Calculated properties

gaseous ScCl3(OMe2), name: trichloro(dimethyl ether)scandium / ωB97X-D3(BJ) / Hirshfeld charge q(Sc): 0.48 e / Hirshfeld net atomic charge on each chlorine: -0.27 e / Hirshfeld charge on the dimethyl ether ligand: 0.32 e
gaseous ScH(NHMe)2⁺, doublet, rearranged, cation of: hydridobis(methylamido)scandium / ωB97X-D3(BJ) / Hirshfeld charge q(Sc): 0.68 e / Hirshfeld N_α − N_β for the Sc atom: 0.95
gaseous ScH(vinyl)2⁻, doublet, rearranged, anion of: hydridodivinylscandium / ωB97X-D3(BJ) / Hirshfeld charge q(Sc): 0.18 e / Hirshfeld N_α − N_β for the Sc atom: 0.91
gaseous ScMe2(OH)⁺, doublet, cation of: hydroxodimethylscandium / ωB97X-D3(BJ) / Hirshfeld charge q(Sc): 0.99 e / minimum Hirshfeld partial charge on any one CH3 ligand: -0.13 e / max. Hirshfeld charge on one Me ligand: 0.30 e / sum of Hirshfeld atomic charges over the OH ligand: -0.16 e / Hirshfeld N_α − N_β for the Sc atom: 0.16 / lowest spin population on any one methyl ligand from Hirshfeld analysis: 0.00
gaseous ScOF⁺, doublet, cation of: fluorooxoscandium / ωB97X-D3(BJ) / Hirshfeld charge q(Sc): 1.39 e / Hirshfeld charge q(O): -0.17 e / Hirshfeld charge q(F): -0.22 e / Hirshfeld N_α − N_β for the Sc atom: 0.04 / Hirshfeld N_α − N_β for the O atom: 0.95 / Hirshfeld N_α − N_β for the F atom: 0.02
gaseous Sc(NCO)3, name: tris(isocyanato)scandium / ωB97X-D3(BJ) / Hirshfeld charge q(Sc): 0.99 e / Hirshfeld charge on each isocyanato ligand: -0.33 e
gaseous ScS⁺, singlet, cation of: scandium monosulfide / ωB97X-D3(BJ) / Hirshfeld charge q(Sc): 1.23 e / Hirshfeld charge q(S): -0.23 e
gaseous Sc(MeCp)3⁻, doublet, anion of: tris(methylcyclopentadienyl)scandium / ωB97X-D3(BJ) / Hirshfeld charge q(Sc): 0.29 e / Hirshfeld charge on each methylcyclopentadienyl ligand: -0.43 e / Hirshfeld N_α − N_β for the Sc atom: 0.74 / Hirshfeld spin population on each methylcyclopentadienyl ligand: 0.09